interstitial Ir in amorphous Hf41Si11N48, relaxed from the largest voids, site-averaged / DFT (r2SCAN) (remark: a learned potential made the glass) / QTAIM charge of Ir at the saddle point of the hop with the smallest migration barrier -1.55 e / Ir Bader volume in the transition state for the lowest-barrier migration hop 25.2 Å³ / local magnetic moment of Ir at the transition state of the lowest-barrier jump 0.0 μ_B / d_NN(Ir) at the saddle point of the lowest-barrier hop 2.18 Å
zinc-blende-type GaN alloyed with Ca and Hf at cation fractions of 25% and 25%, respectively, stress-free, Ga24Ca12Hf12N48 SQS supercell, one configuration / HSE06 on r2SCAN+rVV10 geometries (remark: not checked against measurements) / energy relative to the wurtzite-type (B4) structure 108.4 meV per formula unit
amorphous ternary oxide containing indium and zinc in a mole ratio of 2 to 1, Zn atom (bonded to 4 O at 1.98 to 2.04 Å), defect-free quenched configuration #2 / r2SCAN with semicore states (remark: such values missed their lab check; a learned potential made the glass) / C_Q(⁶⁷Zn) -11.7 MHz
Si(001)-2×1 surface with a single subsurface C atom beneath the reactive site, otherwise clean, reaction SiH2* → SiH* + H* (decomposition of an adsorbed fragment; the group's H moves to a surface Si atom that is bonded to its site) bridging neighbouring atoms of two dimers in one row (Si and Si), 2.36 nm² slab cell / transition-state theory on r2SCAN+rVV10 (remark: this method missed its lab check on barriers; a state with two lone dangling bonds may have a lower, spin-polarized form) / common logarithm of the reaction rate constant over the barrier (s⁻¹) at T = 400 °C 8.2 / common logarithm of the reaction rate constant over the barrier (s⁻¹) at T = 600 °C 9.3 / common logarithm of the reaction rate constant over the barrier (s⁻¹) at T = 800 °C 10.0 / common logarithm of the reaction rate constant over the barrier (s⁻¹) at T = 1000 °C 10.4
O2 on the clean Ti-terminated TiN(111) surface, coverage 1.08 per nm², reacted: split into 2 × O (on Ti), 1 O-O bond opened / r2SCAN+rVV10 (remark: the slab's magnetism is unchecked; the slab's magnetism is probably much exaggerated) / shortest bond length between an O atom of the adsorbate and an Ti atom of the surface 1.94 Å
amorphous ternary oxide containing indium and gallium in a mole ratio of 3 to 1, O atom (neighbours Ga at 2.00 Å (which has 5 O), In at 2.09 Å (5 O), In at 2.14 Å (6 O), In at 2.18 Å (5 O)), defect-free quenched configuration #1 / LAK ΔSCF on r2SCAN geometries (remark: not checked against measurements; a learned potential made the glass) / ΔE_B(O 1s) with respect to the pristine-film O average 0.27 eV
Pd2Si (space group P-62m), free-standing 0.56 nm diameter [0001] nanowire, 6 atoms per repeat, as Pd4Si2 / DFT (r2SCAN) (remark: partly reconstructed from the ideal cut) / electronic density of states at the Fermi energy, N(E_F) 0.512 states/(eV atom)
non-crystalline In–Ga–Zn oxide with [In]:[Ga]:[Zn] = 1:3:2, O atom (bonded to 1 In and 2 Ga at 1.83 to 2.10 Å), defect-free quenched configuration #5 / HSE06 on r2SCAN geometries (remark: such values missed their lab check; a learned potential made the glass) / oxygen-17 quadrupolar coupling C_Q 4.91 MHz
the reaction CH3O* → HCHO* + H* on Si-terminated TaSi2(10-12) / harmonic transition-state theory on r2SCAN+rVV10//rev-vdW-DF2 (remark: the same calculation in rev-vdW-DF2 missed its lab check on barriers) / log10(k_1/s⁻¹), forward step, T = 200 °C -3.4 / log10(k_1/s⁻¹), forward step, T = 300 °C -0.6 / log10(k_1/s⁻¹), forward step, T = 400 °C 1.4
cleavage of the Si–N bond of the silicon nitride cluster model Si(OH)3-N(SiH3)2 by HF in aqueous solution, plus 3 explicit H2O, etchant conc. 1 M, proceeding associatively / ωB97M-V/SMD//B3LYP-D4 (remark: this method missed its lab check) / Gibbs energy change ΔG for forming the prereaction complex from the separated reactants at 25 °C 19.3 kJ/mol / ΔG‡(TS1) relative to separated reactants (Si–F formation + 2 H transfers, 25 °C) 60.7 kJ/mol / Gibbs free energy of the first intermediate (adduct) relative to the separated reactants at 25 °C 42.8 kJ/mol / G_rel of the 2nd TS (H transfer, 25 °C, reference: reactants at infinite separation) 61.9 kJ/mol / G(INT2, adduct) − G(separated reactants) at 25 °C 13.5 kJ/mol / free energy of the third transition state (Si-N bond breaking) with respect to the isolated reactants at 25 °C 13.6 kJ/mol
the reaction SiCl3N(CH3)2* → SiCl2N(CH3)2* + Cl* on Si/Ti-terminated C54-TiSi2(131) (axes a < b < c) / harmonic transition-state theory on r2SCAN+rVV10//rev-vdW-DF2 (remark: the same calculation in rev-vdW-DF2 missed its lab check on barriers) / log10(k_1/s⁻¹), forward step, T = 200 °C 10.3 / log10(k_1/s⁻¹), forward step, T = 300 °C 10.7 / log10(k_1/s⁻¹), forward step, T = 400 °C 10.9 / log10 of the site-normalized backward rate constant in s⁻¹ at unit coverages, 300 °C -8.1 / log10 of the reactive sticking probability at 300 °C 0.0
atomic O adsorbed on Ir(111), with a quarter layer of O in fcc hollows (2×2), 0.98/nm² coverage / r2SCAN+rVV10 / net charge of the adsorbed species by Bader partitioning -0.78 e / Δφ upon adsorption 0.11 eV / unsigned net spin moment of the adsorbate by Hirshfeld population analysis 0.00 μ_B
amorphous In-Ga oxide (In:Ga = 1:5), O atom (bonded to 3 Ga; 3.54 Å from the defect) at an O vacancy (charge 0; the missing O was bonded to 3 Ga; nearest metals Ga at 1.4 Å, Ga at 1.5 Å, Ga at 2.3 Å, Ga at 2.7 Å and Ga at 3.4 Å) / HSE06 on r2SCAN geometries (remark: such values missed their lab check; a learned potential made the glass; includes a lasting rearrangement of the glass) / oxygen-17 quadrupolar coupling C_Q 6.24 MHz
[Zn(C3H10N2)(H2O)4]²⁺ in aqueous solution, octahedral, singlet, ligand bound by 2 amine N; ligand, in any protonation state: 1,3-diaminopropane / B3LYP-D4/C-PCM with no outer waters / largest harmonic wavenumber 3833 cm^-1
gas-phase reaction AlMe2Cl(PH3) → AlMe2Cl + PH3 / r2SCAN-D4//PBE0-D3(BJ) (remark: this method missed its lab check) / bond dissociation enthalpy (BDE) at 298 K 52.4 kJ/mol
amorphous InGaZnO4, O atom (bonded to 1 In, 1 Ga and 1 Zn at 1.85 to 2.13 Å), defect-free, quenched sample 1 / HSE06 on r2SCAN geometries (remark: such values missed their lab check; a learned potential made the glass) / oxygen-17 quadrupolar coupling C_Q 5.73 MHz